| Compound | Symmetry | System | Theory | Remark | Result |
|---|---|---|---|---|---|
| bare AlN(10-10) | - | ordered monolayer of the phosphonic acid C6H7O3P (R-PO(OH)2 → RPO3H* + H*, R = phenyl, H* on a surface anion), 2.59 molecules per nm², 2 per cell | rev-vdW-DF2 | protons moved, so the layer isn't quite the equation's product | mean number of bonds to the surface 2 per molecule; mean bond length from the molecule's O to the surface's Al 1.77 Å |
| Mg-doped tetragonal (P42/nmc) Hf0.75Zr0.25O2 with Mg on 6.25% of cation sites and compensating vacancies on 3.12% of O sites | - | zero stress, one Hf23Zr7Mg2O62 special quasirandom structure (SQS) | GGA-PBEsol | not checked against measurements; the tetragonal cell is distorted, and is tetragonal only on average | mean optical permittivity 5.08 |
| HfO2 (polar orthorhombic Pca2₁) doped with Ca on 6.25% of the cation sublattice and charge-balanced by vacancies on 3.12% of O sites | - | (001) film, +2% biaxial strain, Hf30Ca2O62 SQS cell, homogeneous polarization switching via the tetragonal phase | HSE06 on r2SCAN+rVV10 geometries | not checked against measurements | switching barrier 49.4 meV per formula unit |
| amorphous InGaO_x (In/Ga = 1/2) | - | In atom (bonded to 5 O; 2.93 Å from the defect) at interstitial H (charge -1; as a hydroxyl; nearest metals Ga at 2.4 Å, Ga at 2.5 Å, Ga at 2.5 Å, In at 2.9 Å and Ga at 3.2 Å) | LAK on r2SCAN geometries | such values missed their lab check, which had only other elements; a learned potential made the glass; metals trap two of the electrons, and in HSE06 such forms are almost never as stable as charge +1 | quadrupole coupling C_Q of ¹¹⁵In 354 MHz |
| Aurivillius-phase SrBi2Ta2O9 | Cmc21 | Al on Ta's site | HSE | this charge state isn't settled | distance from the Al atom to its nearest neighbour, O (charge -2) 1.89 Å; displacement of the Al atom from the lattice site (charge -2) 0.07 Å |
| TiSi2 | Cmcm | suspended (010)-oriented film, 1.58 nm in thickness,, 11 atomic layers thick, Si surface and Ti subsurface layers on each side, 1.99 Å apart before relaxation | r²SCAN | not checked against measurements | excess energy over the bulk crystal (0 K, surplus atoms referred to diamond Si) 0.216 eV/atom; excess energy per nominal surface area (0 K, surplus atoms referred to diamond Si) 1.92 J/m² |
| 4H-SiC | P63mc | Cl on C's site next to Ti on Si's site, in its lowest form at each charge | HSE | not checked against measurements | change in formation energy at a hydrostatic volume change of -1.5% (charge +3, Fermi level at the valence band top) 312 meV; change in formation energy at a hydrostatic volume change of +1.5% (charge +3, Fermi level at the valence band top) -307 meV; change in formation energy at -2% biaxial strain in the (001) plane (charge +3, Fermi level at the valence band top) 1272 meV; change in formation energy at +2% biaxial strain in the (001) plane (charge +3, Fermi level at the valence band top) -732 meV; change in formation energy at -1% strain under uniaxial stress along [100] in the most favourable orientation (charge +3, Fermi level at the valence band top) 400 meV; change in formation energy at +1% strain under uniaxial stress along [100] in the most favourable orientation (charge +3, Fermi level at the valence band top) -98 meV |
| boundary in a bicrystal of WC-type TaN twinned on (21-34) | - | - | LDA + Landauer transport | the same calculation in r2SCAN missed its lab check on pure metals' clean boundaries; a lower structure may exist; sensitive to the cell, as the crystal has few channels; its magnetic state is unsure | specific resistance 91.0 fΩ m²; mean electron reflection probability 78.0 %; Landauer conductance per area 0.008571 ×10¹⁵ S/m² |
| OH-terminated m-HfO2(001) (7.6 bridging OH nm⁻²) | - | O atom (in C5HF6O2; bonded to C; accepting 2 H bonds from O) of reacted hexafluoroacetylacetone (enol) (split into C5HF6O2 (on Hf) and H (on O)), θ = 0.95 nm⁻² | r2SCAN on r2SCAN+rVV10 geometries | other products may be lower | Bader charge of O (ground state) -1.19 e; Bader charge of O (with the core hole, counting its charge) -0.72 e; adsorbate's gain of Bader electrons with the core hole (which overstates the charge transfer) 0.13 |
| silicon (111) surface, initially bare with a (2×2) adatom and rest-atom structure, with 1.3 × 10¹⁴ F atoms/cm² adsorbed | - | reaction 1/2 F2(g) → F(surface), surface unit cell of 1.53 nm² | r2SCAN+rVV10 | this method missed its lab check on metals | mean reaction energy (from zero up to this coverage) -4.80 eV |
| Bi atom occupying an Ta site in amorphous TaC | - | unweighted average over sites | RPBE on r2SCAN geometries | not checked against measurements; a learned potential made the glass | substitution energy (against bulk Bi and bulk Ta) 4.87 eV |
| gaseous MoSCl2 | - | name: dichlorosulfidomolybdenum | binary-encounter-Bethe (BEB) theory on G0W0 levels//ωB97X-D3(BJ) | not checked against measurements | electron-impact ionization rate coefficient (Maxwellian electrons, kT = 2 eV) 4.3e-16 m³/s; electron-impact ionization rate coefficient (Maxwellian electrons, kT = 3 eV) 3.7e-15 m³/s; electron-impact ionization rate coefficient (Maxwellian electrons, kT = 5 eV) 2.4e-14 m³/s; electron-impact ionization rate coefficient (Maxwellian electrons, kT = 10 eV) 1.2e-13 m³/s |
| Al(C2H5)3/Al-terminated Al3Ta(110) with an Cl precoverage of 7.2 nm⁻² | - | 1.4 nm² surface supercell | rev-vdW-DF2 | the surface itself rearranges; the layer rearranges into a lower form than its reference; may include a further rebuilding of the surface | net Bader charge on the adsorbate 0.01 e; work function change on adsorption 0.20 eV; highest harmonic wavenumber of the adsorbate 2981 cm-1 |
| protonolysis reaction Ti(CH3)Cl3 + CH3CH(CH3)OH → Ti(CH3CH(CH3)O)Cl3 + CH4 in the gas phase | - | - | transition-state theory with Eckart tunneling on ωB97M-V//ωB97X-D3(BJ) | this method missed its lab check on rates | log10 of the rate constant in cm³ molecule⁻¹ s⁻¹ (100 °C, high-pressure limit) -20.5; log10 of the rate constant in cm³ molecule⁻¹ s⁻¹ (200 °C, high-pressure limit) -19.7; log10 of the rate constant in cm³ molecule⁻¹ s⁻¹ (300 °C, high-pressure limit) -19.0; log10 of the rate constant in cm³ molecule⁻¹ s⁻¹ (400 °C, high-pressure limit) -18.5 |
| decomposition of chemisorbed or physisorbed CH3CO to surface-bound CH2CO and H on Al/Ru-terminated RuAl(110) | - | - | r2SCAN+rVV10//rev-vdW-DF2 | not checked against measurements; the slab's lower magnetic state isn't used | reaction energy (each species adsorbed separately) -0.04 eV |
| h-BN | - | Si_B–Al_B pair, at the experimental lattice parameters, charge state +1 | r²SCAN | such values missed their lab check, which had only other elements | initial-state B 1s binding-energy shift from the perfect crystal (one atom 2.3 Å from the defect's centre) 0.54 eV; initial-state B 1s binding-energy shift from the perfect crystal (one atom 3.2 Å from the defect's centre, the lower in value of 2 sorts there) 1.38 eV; initial-state B 1s binding-energy shift from the perfect crystal (one atom 3.2 Å from the defect's centre, the higher in value of 2 sorts there) 1.59 eV; initial-state B 1s binding-energy shift from the perfect crystal (one atom 3.4 Å from the defect's centre, the 3rd highest in value of 3 sorts there) 0.26 eV; initial-state B 1s binding-energy shift from the perfect crystal (one atom 3.4 Å from the defect's centre, the 2nd highest in value of 3 sorts there) 0.36 eV; initial-state B 1s binding-energy shift from the perfect crystal (mean over 2 atoms 3.4 Å from the defect's centre, the highest in value of 3 sorts there) 0.84 eV |
| fluorine-terminated bixbyite-type Y2O3(111) with a F surface density of 3.1 nm⁻² | - | reaction Y* + F* + HI(g) → YI* + HF(g) at a top Y atom (originally bonded to 3 O and 3 F), surface unit cell of 1.94 nm² | rev-vdW-DF2//r2SCAN+rVV10 | not checked against measurements; a state may be metastable | reaction energy of the ligand's uptake 0.17 eV |
| NiAl | Pm-3m | (210) facet, asymmetric 15.4 Å slab cleaved across an interlayer gap of 0.64 Å to expose nickel and aluminum faces, positions optimized in the 1×1 cell, aluminum face, Al lying 1.12 Å deeper than the outermost atom | r²SCAN | r2SCAN probably overstates the clean faces' magnetism | outward displacement from the bulk site 0.10 Å; lateral displacement from the bulk site 0.04 Å; Bader charge 1.60 e; shortest Al-Ni distance 2.421 Å |
| β-Ga2O3 | C2/m | interstitial Al, charge +3, no free-carrier scattering, 1e20 defects/cm³, averaged over directions | r2SCAN + T-matrix and Boltzmann transport | this method missed its lab check on dopants that give free carriers; the defect's scattering is probably a little low | lattice thermal conductivity at 300 K (with only the defect's force-constant change, as if it had no mass) 12.5 W/(m K) |
| interstitial O near the interface of SiO2 on 4H-SiC(1-100) | - | 0.1 Å into the amorphous SiO2 from interface 2, bonded to 1 C + 2 Si at charge +2, bonded to 2 Si at charge -2, Fermi level at the VBM of 4H-SiC, against O2 molecules | HISS | one site in one model; not checked against measurements | formation energy (charge +2) -3.30 eV; formation energy (charge +1) -2.90 eV; formation energy (charge 0) -1.57 eV |
| amorphous In-Ga-Zn oxide (In:Ga:Zn = 3:2:1) | - | Ga atom (bonded to 5 O; 3.37 Å from the defect) at interstitial H (charge -1; as H on metal; nearest metals In at 1.8 Å, In at 2.2 Å, Zn at 2.8 Å, In at 3.2 Å and Ga at 3.4 Å) | HSE06 on r2SCAN geometries | such values missed their lab check; a learned potential made the glass; usually not the lowest form at this charge | quadrupole coupling C_Q of ⁷¹Ga 23.5 MHz |
| glassy InGaZnO4 | - | reaction Zn-O + H2S → Zn-SH + H-O of one molecule with one Zn-O bond, at one 2.01 Å bond picked as typical, with the attacked Zn bonded to 4 O, and the leaving O to 2 Zn and 2 In at angles of 107°, 118° and 127° to the bond, before the molecule comes | r2SCAN+rVV10 | a learned potential made the glass | Bader charge of the attacked Zn 1.27 e; Bader charge of the leaving O -1.28 e |
| [La(C6H4O2)(OH)(H2O)4] in water | - | distorted pentagonal bipyramidal, singlet, ligand bound by 2 phenolic O; ligand, in any protonation state: catecholate | B3LYP-D4/C-PCM with no outer waters | - | shortest bond length from La to the ligand's phenolic O 2.463 Å; longest bond length from La to the ligand's phenolic O 2.472 Å; bond length from La to hydroxide 2.315 Å; shortest bond length from La to water 2.688 Å; longest bond length from La to water 2.738 Å |
| CdTe | F-43m | (100) facet, relaxed 1×1 slab, thickness 19.7 Å, interlayer spacing at the cut 1.64 Å, one side Te-terminated and the other Cd-terminated | r²SCAN | the clean faces are a reconstruction, which may need heat to form; may depend on the slab's thickness | work function (on the side cut with Te outermost) 6.03 eV; work function (on the side cut with Cd outermost) 4.06 eV |
| CuAu-I ordered InGaAs2 | P-4m2 | Ag on Ga's site, net spin 1 μB at charge -1 and 0 μB at charge -2 | HISS + one-dimensional multiphonon theory with HSE06 coupling | from an extrapolated curve; other routes probably dominate; depends on where the coupling is taken; such values missed their lab check badly, and real capture can be far faster | direct multiphonon capture cross-section at 300 K (hole capture at charge -2) 1.2e-21 cm² |
| amorphous InZnO_x (In/Zn = 1/1) | - | O atom (bonded to 2 In and 2 Zn; 2.68 Å from the defect) at interstitial H (charge -1; as a hydroxyl; nearest metals Zn at 2.3 Å, In at 2.5 Å, Zn at 2.5 Å, Zn at 2.7 Å and In at 3.0 Å) | HSE06 on r2SCAN geometries | such values missed their lab check; a learned potential made the glass; it may ionize in a larger cell; metals trap two of the electrons, and in HSE06 such forms are almost never as stable as charge +1; includes a lasting rearrangement of the glass | quadrupole coupling C_Q of ¹⁷O 2.66 MHz |
| In(CH3O)(CH3)2 + CH3OH → In(CH3O)2(CH3) + CH4 (gas-phase protonolysis) | - | - | r2SCAN-D4//ωB97X-D3(BJ) | the same calculation in ωB97M-V missed its lab check on activation energies | activation enthalpy at 298 K (from separated reactants, singlet path) 34.3 kJ/mol |
| dehydrated a-SiO2 (strained, exposed Si sites, 1.4 free OH nm⁻²) | - | N atom (bonded to 2 C and Zr, and to Si of the surface; one of 2 alike) of intact adsorbed Zr(NMe2)4, θ = 0.69 nm⁻² | HSE06 ΔSCF on r2SCAN+rVV10 geometries | its lab check passed, but had no case like this; one small patch, and a learned potential made the glass; the surface is metastable, as it has a lower form | core-level N 1s binding energy (from the vacuum level of the adsorbate-free surface, calibrated to one measured line) 405.11 eV |
| diffusion of the pair of substitutional Cl and a vacancy on Al sites along the Σ5 (310)[001] symmetric tilt grain boundary in θ-CuAl2 | - | - | RPBE | not checked against measurements; a path might leave an antisite behind | migration barrier (along [1-30]) 2.23 eV; migration barrier in the easiest direction minus the bulk's 0.16 eV; migration barrier in the easiest direction minus the bulk's, plus the segregation energy -1.20 eV |
| bare Ag(111) | - | ordered monolayer of the thiol C6HF5S (R-SH → RS* + ½ H2, R = pentafluorophenyl), 3.97 molecules per nm², 2 per cell | rev-vdW-DF2 | this kind of calculation missed its lab check; without the metal adatoms that real thiolates bind; such changes were mostly too negative | change in work function on coating 1.04 eV |
| the aqueous cleavage of the Si-N bond of SiF3-N(SiH3)2 (a cluster model of silicon nitride) by OH⁻ | - | 4 further explicit waters, etchant at 1 mol/L, associative path | ωB97M-V/SMD//B3LYP-D4 | this method missed its lab check; the change with temperature is unreliable; ωB97M-V's Si-N barriers are far below those from measured etch rates | Gibbs energy barrier at 80 °C (largest rise from the reactants or any minimum reached first) 82.1 kJ/mol; log10 of the Eyring rate per bond in s⁻¹ (80 °C, 1 mol/L of etchant) 0.7 |
| the reaction Ir(CH2CHCHCH2)(Cp)* + H* → Ir(CH2CHCHCH2)* + CpH* on Ir(211) precovered with 5.5 H per nm² | - | 1.82 nm² cell | optB88-vdW//rev-vdW-DF2 | the same calculation in rev-vdW-DF2 missed its lab check on clean surfaces' barriers; the barrier may be far too high, as the path may not begin at the reactant's lowest pose; the barrier may be too low, as DFT didn't follow the whole path; a lower path may have been missed; DFT didn't follow the whole path; the saddle is mainly another motion than the bond's breaking | activation barrier from the separately adsorbed reactants 2.17 eV |